With DFT-HSE06, we obtain for Rh substituting for W in WP2 in C2/m (1 in 12) a DOS within ~0.4 eV of EF of 0.172 states/eV per atom.